compound  case  theory  remark  result
H2O2 adsorbed on chlorinated rutile TiO2(110) with 2.6 terminal and 2.6 bridging Cl per nm²  coverage 0.87 × 10¹⁴ cm⁻², molecular state  HSE06-D3//r²SCAN+rVV10  not checked against measurements; depends on the slab's thickness; at best metastable, as a reacted form is lower in r2SCAN+rVV10  adsorption energy E_ads (negative = exothermic) -1.15 eV
NH3 at the β-Si3N4(0001) surface, 6.0 Si–H bonds and 6.0 NH per nm²  coverage 0.67 × 10¹⁴ cm⁻², molecular state  CCSD(T)-corrected RPA+rSE//r²SCAN+rVV10  not checked against measurements  adsorption energy E_ads (negative = exothermic) -0.32 eV
ClF3 on amorphous Al2O3 with fluorine at 7.2 per nm²  coverage 0.90 × 10¹⁴ cm⁻², molecular state  HSE06-D3//r²SCAN+rVV10  not checked against measurements; partly dissociated, with a bond stretched by over 18%; one small patch, and a learned potential made the glass; the surface is metastable, as it has a lower form; a bond of the surface opens  adsorption energy E_ads (negative = exothermic) -1.31 eV
cyclo[CH(CH2CH3)CH2CH2CH2CH2CH2] adsorbed on Mo(110)  -  r²SCAN+rVV10//rev-vdW-DF2  the same calculation in rev-vdW-DF2 missed its lab check  E_ads (negative if bound) -0.96 eV; formation energy relative to CH4(g) and H2(g) 4.74 eV
ScCl3_ad on the mixed Al–Sc termination of Al3Sc(111) already covered by Sc adatoms at an areal density of 10.3 nm⁻²  surface cell area 1.16 nm²  RPBE//rev-vdW-DF2  the same calculation in rev-vdW-DF2 missed its lab check on clean surfaces; it may split as it lands  E_ads (negative if bound) -3.52 eV; change in adsorption energy relative to the clean surface (positive = weaker binding) -1.70 eV
atomic Cl adsorbed on α-quartz SiO2(0001) with 9.7 geminal silanols per nm²  coverage of 0.70 × 10¹⁴ cm⁻²  RPBE-D3//r²SCAN+rVV10  the same calculation in r2SCAN+rVV10 missed its lab check  adsorption energy E_ads (negative = exothermic) -0.34 eV; ΔE_ads relative to ½ Cl2(g) 0.96 eV
CO on freestanding 1L-MoS2  coverage 0.72 × 10¹⁴ cm⁻², molecular state  RPA@PBEsol//r²SCAN+rVV10  not checked against measurements  adsorption energy E_ads (negative = exothermic) -0.07 eV
Al(C2H5)2F/Al3Ti(110) (Al-terminated)  -  RPBE//rev-vdW-DF2  the same calculation in rev-vdW-DF2 missed its lab check; some starts fell apart, so it may be short-lived  E_ads (negative if bound) -0.41 eV; formation energy taking Al(s), CH4(g), HF(g) and H2(g) as the reference states 1.52 eV
HCHO on the Si-terminated C49-TiSi2(021) surface (a < c < b)  -  r²SCAN+rVV10//rev-vdW-DF2  the same calculation in rev-vdW-DF2 missed its lab check; the surface itself rearranges  E_ads (negative if bound) -2.12 eV; formation energy referenced to gas-phase CH4, H2O and H2 0.50 eV
O3 adsorbate on the clean (111) surface of rhodium  coverage 1.01 × 10¹⁴ cm⁻², molecular state  r²SCAN+rVV10  this method missed its lab check; at best metastable, as a reacted form is lower in r2SCAN+rVV10  adsorption energy E_ads (negative = exothermic) -3.17 eV
SiH2(NMe2)2 adsorbed on bare monoclinic ZrO2(-111)  coverage 0.75 per nm², intact  ωB97M-V//r²SCAN+rVV10  not checked against measurements  adsorption energy E_ads (negative = exothermic) -2.36 eV
atomic Zn coadsorbed with 11.8 preadsorbed O atoms per nm² on Ru(0001)  surface cell area 1.02 nm²  RPBE//rev-vdW-DF2  the same calculation in rev-vdW-DF2 missed its lab check on clean surfaces  E_ads (negative if bound) -0.13 eV; change in adsorption energy relative to the clean surface (positive = weaker binding) 1.05 eV
SiCl4 on clean Si(111)-(2×2) with adatoms and rest atoms  coverage 0.65 × 10¹⁴ cm⁻², molecular state  ωB97M-V//r²SCAN+rVV10  the same calculation in r2SCAN+rVV10 missed its lab check; at best metastable, as a reacted form is lower in r2SCAN+rVV10  adsorption energy E_ads (negative = exothermic) -0.60 eV
Al(CH3)3 adsorbed on Al/Ni-terminated NiAl(110) precovered with 0.6 iPr-amd per nm²  1.64 nm² cell, iPr-amd: N,N'-diisopropylacetamidinate  rev-vdW-DF2  this method missed its lab check on clean surfaces  E_ads (negative if bound) -0.97 eV
pyridine adsorbate on a bare Cu(100) slab  coverage 0.99 × 10¹⁴ cm⁻², molecular state  vdW-DF2  the same calculation in r2SCAN+rVV10 missed its lab check  adsorption energy E_ads (negative = exothermic) -0.71 eV
atomic Cl adsorbed on GaN(10-10), with one OH on each top Ga and one H on each top N  coverage 1.01 per nm²  rev-vdW-DF2//r²SCAN+rVV10  not checked against measurements  adsorption energy E_ads (negative = exothermic) -1.00 eV; ΔE_ads relative to ½ Cl2(g) 0.42 eV